At the MACE-MPA-0 (machine-learned potential) level, the (001) surface of CeO in Fm-3m (14.8 Å film) shows a surface formation energy of 0.93 J/m².
At the r2SCAN+D3(BJ)-ATM+SOC level, a (100)-oriented surface of PtB in I4/mmm (3.8 Å slab) shows an electron work function of 5.12 eV.
At the PBEsol level, Ca3Au9Sn2 in C2/m (remark: doubtful: it relaxed to a cell whose proportions differ from the given one's by over 8%; without LO-TO splitting) shows an ω$_{max}$(Γ) of 176 cm-1.
At the HSE06 level, a (001)-oriented surface of ScZnIn$_2$ in Cmcm (9.9 Å slab) shows a calculated band gap of 0.00 eV.
At the GW (G₀W₀@PBEsol) level, the (001) surface of Ca2SiS4 in Fddd (11.2 Å film) shows a calculated band gap of 4.82 eV.
According to LDA, Pt2SnGeSe2 in P21 (remark: doubtful: it includes the strain energy of another functional's geometry) has a ΔH$_{mix}$ relative to PtSnSe (Pca21) and PtGeSe (Pca21) of 19.67 meV/atom.
According to MVS, S substituting for N (next to 1 Ge and 2 Si) in GeSiN2O in Pmm2 (1 in 16) has a total spin magnetic moment of the cell of 1.001 Bohr magnetons and a highest spin moment of any atom of 0.367 Bohr magnetons.
At the r²SCAN level, a (100)-oriented surface of ScPd$_7$As$_2$ in I4/mmm (8.0 Å slab) shows an average distance from each atom to its closest neighbor of 2.530 Å, a slab thickness d between the centres of the outermost atoms of 6.180 Å and a shortest interatomic contact of 2.433 Å.
According to r2SCAN+rVV10, the Fe$_{\mathrm{Ni}}$ defect in Sc$_3$PdNi$_2$ in P4/mmm (on 1 of 8 sublattice sites) has a substitution energy of 1.17 eV.
According to r²SCAN, Hf$_2$S in P$\bar{3}$m1 has a formation energy of -1.15 eV per atom.
At the GAM level, a (10$\bar{1}$0)-oriented surface of TiMn$_2$O$_6$ in P$\bar{3}$1m (16.5 Å slab) (remark: not the ground state) shows a highest spin moment of any atom of 2.976 Bohr magnetons.
At the r2SCAN+rVV10+SOC level, a neutral Al-on-Cu antisite (next to 5 Al and 3 Ni) in Pt2NiCu2Al7 in Cm (36-atom cell, from the pure elements) (remark: doubtful: it includes the strain energy of another functional's geometry) shows a formation energy of 0.13 eV.
According to PBEsol, GdTe$_2$ in P4/nmm has an a-axis lattice constant of 4.385 Å, a cell parameter along the c axis of 8.850 Å, a D$_{calc}$ of 8.048 g/cm³, an average distance from each atom to its closest neighbor of 3.149 Å and a shortest interatomic contact of 3.101 Å.
At the r2SCAN+SOC level, Nb$_5$W$_2$ in I4/mmm shows an electronic density of states near the Fermi level (within about 0.4 eV) of 0.963 states/eV per atom.
At the r²SCAN level, a neutral In vacancy in Ag4CuIn in P3m1 (24-atom cell, from the pure elements) (remark: doubtful) shows a formation energy of -0.52 eV.
According to optB88-vdW, a neutral S vacancy (site 4 of 4) in Hf2PtS4Se2 in P3m1 (36-atom cell, from the pure elements) (remark: doubtful: it includes the strain energy of another functional's geometry) has a formation energy of 4.43 eV.
At the HSE06 level, a (100)-oriented surface of Mg$_2$Zn$_3$S$_4$Se in I$\bar{4}$m2 (5.8 Å slab) shows an ionisation energy of 6.35 eV.
At the r²SCAN level, W3Pd in Pm-3n shows a calculated band gap of 0.00 eV.
At the HSE06 level, a neutral Y vacancy (site 1 of 2) in YAgAl in P-6m2 (36-atom cell) (remark: doubtful: a label or description may not fit the structure that was computed) shows an electronic density of states near the Fermi level (within about 0.4 eV) of 0.420 states/eV per atom.
At the HSE06 level, a (0001)-oriented surface of BaMg$_3$ in P6$_3$/mmc (10.7 Å slab) (remark: doubtful: it includes the strain energy of another functional's geometry) shows a surface formation energy of 0.45 J/m².
According to SOGGA, Al substituting for Ga in Y2GaTe in C2/c (1 in 10) (remark: doubtful: it includes the strain energy of another functional's geometry) has a substitution energy of 0.55 eV.
At the PBEsol level, the Sn$_{\mathrm{Al}}$ defect (site 1 of 2) in GaAl$_3$As$_4$ in I$\bar{4}$2m (on 1 of 15 sublattice sites) (remark: doubtful) shows a substitution energy of 1.55 eV.
According to SevenNet-l3i5 (machine-learned potential), the neutral Va$_{\mathrm{Mn}}$ defect (next to 2 Co, 4 Ni and 6 Pd) in Mn$_2$CoPd$_2$Ni$_3$ in Pmm2 (32-atom cell, μ$_i$ = μ$_i$(pure element)) has a formation energy of 0.75 eV.
At the r²SCAN level, the neutral As$_{\mathrm{Sb}}$ defect in Ga$_6$AlAs$_5$Sb$_2$ in I$\bar{4}$m2 (28-site supercell) shows a mean outward displacement of first-shell atoms from the defect site of -0.136 Å and a largest displacement of a host atom of 0.162 Å.